Simulation summary

We ran r²SCAN + Landauer transport on the C54 TiSi2 (113) twin boundary with Ti substituting for Si (1.4 solutes/nm², a < b < c setting) (remark: this method missed its lab check on pure metals' clean boundaries; may not be converged) and found that its solute contribution to the specific grain boundary resistance is 0.090 fΩ m², its resistance-area product is 1.76 fΩ m², its mean electron reflectance is 51.4 % and its Landauer conductance per unit area is 0.2921 ×10¹⁵ S/m².

We ran RPBE on a supported Co_3 cluster on Ru(0001) with a quarter-monolayer (2×2) adlayer of hcp-site O (best structure from the search, no reaction with the substrate) (remark: the same calculation in r2SCAN+rVV10 missed its lab check) and found that its energy gain per atom on clustering of isolated adatoms (positive if clustering is favorable) is 0.58 eV, its formation energy per atom with respect to bulk metal is 0.97 eV and its binding energy per atom relative to free atoms (positive = bound) is 3.38 eV.

We ran ωB97M-V/SMD//B3LYP-D4 with no outer waters on aqueous [Cu(CH2N5)2]⁻ (linear, singlet, ligand bound by 2 ring N; ligand, in any protonation state: 5-aminotetrazolate) and found that its HOMO energy is -8.671 eV, its lowest virtual orbital energy ε_L (possibly a diffuse state) is 1.065 eV, its continuum solvation energy is -256.9 kJ/mol and its μ (center-of-mass origin) is 8.49 D.

We ran HSE06 on r²SCAN geometries on an O vacancy (charge +1; the missing O was bonded to 3 Ga; nearest metals Ga at 1.6 Å, Ga at 1.8 Å, Ga at 2.1 Å, Ga at 3.2 Å and Ga at 3.9 Å) in amorphous In-Ga oxide (In:Ga = 1:5) (remark: not checked against measurements; a learned potential made the glass; this form is never the stable one in HSE06) and found that its standard deviation σ of the entire In, Ga and H hyperfine pattern in ESR is 68.7 mT, its residual In, Ga and H hyperfine-induced ESR width without the dominant nucleus (SD of the full spectrum about its centre) is 26.0 mT and its spin participation number divided by the number of atoms in the cell (N ≈ 180) is 0.038.

When O on N's site in wurtzite AlN [P63mc] (charge 0, spin 1/2, about Cs symmetry, nucleus: Al with 4 N at 1.87 to 1.91 Å, 3.11 Å from the atom with the most spin, mean of 2 alike) is calculated with r²SCAN on HSE06 geometries (remark: this charge is never the stable one; the isotropic part lacks core polarization), the ²⁷Al Fermi contact coupling A_iso is 31.0 MHz and the b(²⁷Al) = (A_∥ − A_iso)/2 is 1.34 MHz.

When the reaction O-H* + RuO4 → O-RuO3(OH)* at a full inhibitor layer of 2,2,6,6-tetramethyl-3,5-heptanedione (enol) (bound by Hthd + OH* → C11H19O2* + H2O; 1.4 per nm²), less one molecule per cell, on amorphous SiO2 with 4.1×10¹⁴ OH/cm² (1.45 nm² periodic slab model) is calculated with HSE06-D3(BJ)//r²SCAN+rVV10 (remark: not checked against measurements; its electronic state is in doubt; one patch of a glass that a learned potential made; the slab has a lower form), the E_TS − E(separated reactants) is 0.88 eV, the surface reaction barrier starting from the adsorbed state is 1.48 eV, the E_TS(inhibited) − E_TS(uninhibited), each at its best site is 0.08 eV and the ΔE_rxn (separated reactants → adsorbed products) is 0.70 eV.

We ran transition-state theory with Eckart tunneling on PW6B95-D3(BJ)//ωB97X-D3(BJ) on the gas-phase ligand exchange TaCl5 + SiH3N(CH3)2 → Ta(N(CH3)2)Cl4 + SiH3Cl (remark: not checked against measurements) and found that its log₁₀ of the second-order rate constant (cm³ molecule⁻¹ s⁻¹) in the infinite-pressure limit at 100 °C is -17.6, its log₁₀ of the second-order rate constant (cm³ molecule⁻¹ s⁻¹) in the infinite-pressure limit at 200 °C is -17.3, its log₁₀ of the second-order rate constant (cm³ molecule⁻¹ s⁻¹) in the infinite-pressure limit at 300 °C is -17.0 and its log₁₀ of the second-order rate constant (cm³ molecule⁻¹ s⁻¹) in the infinite-pressure limit at 400 °C is -16.8.

We ran ωB97M-V//ωB97X-D3(BJ) on the gas-phase dissociative ionization e⁻ + BMe3(NH3) → BMe2(NH3) + CH3⁺ + 2 e⁻ (remark: not checked against measurements) and found that its thermochemical threshold at 0 K is 13.94 eV.

When the reaction O(surface) + F2(g) → 2 F(surface) + 1/2 O2(g) on initially bare α-MoO3(010), after replacing 5.4 O per nm² by 2 F each (1.29 nm² cell) is calculated with HSE06//r²SCAN+rVV10 (remark: not checked against measurements; a rebuilt layer, which a real surface needn't reach; the slab may be too thin), the mean energy of reaction for building up this coverage from zero is -3.52 eV.

When a loss peak (mostly the O-H stretch of OH bonded to Hf) in the infrared difference spectrum (after less before, reacting groups only, field normal to the surface, 20 cm-1 line width) of the step OH* + aniline → NHPh* + H2O on hydroxylated monoclinic HfO2(-111), with 2.3 terminal OH and 2.3 bridging OH per nm² (1.3 nm² cell) is calculated with r²SCAN+rVV10 (remark: such values missed their lab check in r2SCAN+rVV10; the product may have lower forms), the harm. freq. is 3809 cm^-1.

When the N–Re pair (neutral atoms, isolated) (spin-polarized (unrestricted), lowest state found) is calculated with scalar-relativistic r²SCAN, the 2M_S at R = 1.1 Å is 2 and the 2M_S at R = 1.2 Å is 2.

When the reaction Ir(C2H4)2(Cp)* → Ir(cyclo[CCHCHCHCH])(C2H4)2* + H* on Ir(211) precovered with 5.5 H per nm² (periodic surface cell of 1.82 square nanometres) is calculated with harmonic transition-state theory on optB88-vdW//rev-vdW-DF2 (remark: the same calculation in rev-vdW-DF2 missed its lab check on clean surfaces' barriers; may be too fast, as any rise to the separated fragments isn't counted), the log10(k_f/s⁻¹) at 200 °C is 4.2, the log10(k_f/s⁻¹) at 300 °C is 5.9, the log10(k_f/s⁻¹) at 400 °C is 7.1 and the common logarithm of the reaction probability per surface collision from the gas phase at 300 °C, layer blocking not included is 0.0.

When an N atom (in C9H24HfN3; bonded to 2 C and Hf, and to Si of the surface; N-C 1.50 to 1.51 Å, N-Hf 2.21 Å, N-surface Si 1.96 Å) of the adsorbed product of the step Hf(NEtMe)4 → Hf(NEtMe)3* + NEtMe* on β-Si3N4 (0001) surface without adsorbates (surface coverage 0.67 nm⁻²) is calculated with PBEsol ΔSCF on r²SCAN+rVV10 geometries (remark: not checked against measurements; the surface is metastable, as it has a lower form; the product may have lower forms), the N 1s BE shift with respect to N attached to 2 C and one Hf in gas-phase tetrakis(ethylmethylamino)hafnium is 2.96 eV.

When the Zn–Zr pair (neutral atoms, isolated) (lowest state found, head-on (180° c.m. scattering), c.m. energies) is calculated with scalar-relativistic MP2 (remark: not checked against measurements), the classical turning point at 30 eV is 1.342 angstrom, the classical turning point at 100 eV is 1.056 angstrom, the classical turning point at 300 eV is 0.819 angstrom, the classical turning point at 1000 eV is 0.608 angstrom and the classical turning point at 3000 eV is 0.4273 angstrom.

When the Σ59 (7-13)[11-2] symmetric tilt grain boundary in fluorite NiSi2 is calculated with DFT (PBEsol) (remark: not checked against measurements), the E_GB is 1.069 J/m2.

We ran r2SCAN meta-GGA on an O atom (bonded to 3 In at 2.05 to 2.12 Å) in amorphous InGaZnO4 (quenched, defect-free, sample ID 1) (remark: such values missed their lab check; a learned potential made the glass) and found that its ¹⁷O quadrupole coupling constant (C_Q) is 4.90 MHz and its electric-field-gradient (EFG) asymmetry η is 0.24.

When the reaction Cl(g) → Cl(surface) on GaAs (110) surface, bare before adsorption, with 8.9 × 10¹⁴ Cl atoms/cm² adsorbed (in-plane supercell area: 1.35 nm2) is calculated with RPBE//r²SCAN+rVV10 (remark: r2SCAN+rVV10 missed its lab check on metals; a rebuilt layer, which a real surface needn't reach), the mean energy of reaction for building up this coverage from zero is -2.72 eV.

When an O atom (bonded to 1 In, 1 Ga and 1 Zn; 1.85 Å from the defect) at interstitial H (charge +1; as a hydroxyl; nearest metals Zn at 2.5 Å, Zn at 2.7 Å, Ga at 2.8 Å, In at 2.8 Å and In at 2.9 Å) in amorphous indium gallium zinc oxide with an atomic ratio of In:Ga:Zn = 2:2:1 is calculated with r2SCAN meta-GGA (remark: not checked against measurements; a learned potential made the glass; without the cell's charged background, about 0.2 eV higher per unit of positive charge; with the core hole its sign may differ), the ΔE_B(O 1s, initial state) with respect to the pristine-film O average is 0.12 eV and the initial-state oxygen 1s core-electron binding energy minus that of the same atom without the defect is 0.33 eV.

When a vacancy of Pb paired with a vacancy of O at the head-to-tail 90° domain wall on (101) in tetragonal PbTiO3 (charge 0, defect at (0, 0, 0) and (-0.5, -0.5, 0) of the non-polar parent's cell, one defect per 89 Å² of wall) is calculated with PBEsol on r²SCAN+rVV10 geometries (remark: not checked against measurements; a lower bound), the E_a for domain-wall motion past the defect (overall, easy direction) is 0.301 eV, the overall activation energy for the domain wall to cross the defect, harder direction is 0.701 eV and the intrinsic domain-wall motion barrier (no defect) for the same wall area is 0.047 eV.

When the etch step (*Ge)2(*GeCl)SiCl + Cl(g) → (*Ge)2SiCl2 + *GeCl• (Cl• breaking the Si-Ge dimer bond, from the Si side; Ge in place of three of the site's Si neighbours) on Si(100)-(2×1), with one Cl on each dimer atom (1.18 nm² cell) is calculated with HSE06-D3(BJ)//r²SCAN+rVV10 (remark: not checked against measurements; other bonds change too; without the halogen atom's spin-orbit coupling), the reaction energy referenced to the separated reactants is -1.69 eV.

When an O atom (in C4H10AlO; bonded to C and Al, and to Si of the surface) of reacted AlMe2(OiPr) (split into C4H10AlO (on Co and Si) and CH3 (on Si)) on Si-terminated bare CoSi2(111) surface (outermost trilayer Si-Co-Si) (surface coverage 0.91 nm⁻²) is calculated with r²SCAN ΔSCF on r²SCAN+rVV10 geometries (remark: its lab check passed, but had no case like this; other products may be lower), the O 1s core-electron binding energy (CEBE) from E_F on a scale anchored to one measured line is 532.39 eV.

When aqueous-phase [Pb(HPO4)(H2O)3] (distorted pyramidal, with the ion at the apex, singlet, ligand bound by 1 phosphoryl O, protonated at phosphoryl O; ligand, in any protonation state: phosphate) is calculated with B3LYP-D4/C-PCM with no outer waters, the highest harmonic vibrational frequency is 3803 cm^-1.

When the aqueous conversion of [V(H2O)6]³⁺ (octahedral, triplet) to [V(H2O)7]³⁺ (capped octahedral, triplet) (mass-balanced with liquid-phase water) is calculated with ωB97M-V/SMD//B3LYP-D4 with no outer waters (remark: not checked against measurements), the standard Gibbs energy difference (products − reactants) at 25 °C is 31.0 kJ/mol.

When the transition state of the gas-phase oxidative addition Ru(dmbd)(CO)2 + NH3 → RuH(dmbd)(NH2)(CO)2 (singlet path; dmbd: 2,3-dimethylbutadiene) is calculated with ωB97X-D3(BJ), the magnitude of the imaginary wavenumber is 876 cm^-1 and the Hirshfeld partial charge summed over the first reactant's atoms is 0.14 e.

We ran DFT-LDA on orthorhombic Pca2_1 Hf0.5Zr0.5O2 with Gd and Ga on 6.25% and 6.25% of the cation sites and compensating V_O on 3.12% of the O sites (at zero stress, single quasirandom Hf14Zr14Gd2Ga2O62 supercell without domain walls, tensor axes: 1 long axis, 3 along P (P = 0 in fluorite)) (remark: not checked against measurements) and found that its piezoelectric tensor element e33 is -1.48 C m⁻², its piezoelectric tensor element e31 is -0.09 C m⁻², its piezoelectric tensor element e32 is -1.15 C m⁻², its piezoelectric tensor element e15 is 0.08 C m⁻² and its piezoelectric tensor element e24 is 0.82 C m⁻².

When tetrakis(dimethylamido)hafnium adsorbed on a full inhibitor layer of butanethiol (bound by BuSH + OH* → C4H9S* + H2O; 3.1 per nm²) on amorphous Ta2O5 with 4.7 OH per nm² (1.27 nm² cell, gas at 10 Pa) is calculated with transition-state theory on r²SCAN+rVV10 (remark: not checked against measurements; one patch of a glass that a learned potential made; the slab has a lower form; with estimated vibrations), the log10 of the equilibrium fractional coverage by the intact molecule at 250 °C, ignoring reactions is -7.3.

When the aqueous half-reaction [Ru(NH3)3(H2O)3]³⁺ + e⁻ ⇌ [Ru(NH3)3(H2O)3]²⁺ is calculated with PBE0-D3(BJ)/SMD//B3LYP-D4 with no outer waters and a literature proton hydration energy (remark: the same calculation in ωB97M-V/SMD missed its lab check; the method's mean absolute error on like measurements is 0.38 V), the standard redox potential (vs. SHE) is 0.44 V.

We ran ωB97X-D3(BJ) on gaseous HfF2Cl⁻ (singlet, anion of: chlorodifluorohafnium) and found that its zero point energy (ZPE) is 0.108 eV.

We ran r²SCAN+rVV10 on dysprosium-doped wurtzite GaN (8.33% of cation sites) (cell and ions relaxed to zero stress, single Ga44Dy4N48 SQS cell) (remark: not checked against measurements) and found that its static dielectric constant perpendicular to c at fixed strain is 10.08 and its static dielectric tensor component ε_33 at fixed strain is 11.48.

We ran DFT (PBEsol) on Si at the Σ5 (210)[001] symmetric tilt grain boundary in fcc Cu (one solute atom per 0.86 nm²) (remark: only its sign in r2SCAN was checked against measurements) and found that its Δ(2γ_int) per solute atom in the Rice-Wang model, solute in the as-cleaved position (negative = embrittling) is 0.03 eV.

We ran HSE06 ΔSCF on r²SCAN geometries on a Hf dopant on a Mg site in MgO (magnesium oxide) (charge +2, atom: O with 1 Hf at 2.08 Å and 5 Mg at 2.17 Å, 2.1 Å from the defect) (remark: such values missed their lab check) and found that its O 1s binding energy shift with respect to the pristine bulk is 1.57 eV.

We ran ωB97M-V/SMD//B3LYP-D4 on HCl-induced splitting of Al(OH)2(H2O)-OAl(OH)2(H2O) (Al2O3 model cluster) at its Al–O bond under aqueous conditions (explicit solvation by 3 extra waters, 1 molar etchant in preassociated form, bond from metal to entering group formed first) (remark: this method missed its lab check; the metal has fewer neighbors than in many solids, so may react far more easily than its film; the metal may hold too few waters; ωB97M-V's barriers on metals are below measured ones; forms with a further bridge, which can be much lower, were left out) and found that its in vacuo electronic energy contribution to the free energy of activation at 25 °C is 22.5 kJ/mol, its implicit-solvent correction to the activation free energy at 25 °C is 40.7 kJ/mol, its contribution of the zero-point energy change to the free energy of activation at 25 °C is -3.3 kJ/mol, its thermal enthalpy contribution to the Gibbs free energy of activation at 25 °C is -2.5 kJ/mol and its −TΔS‡ at 25 °C is 4.6 kJ/mol.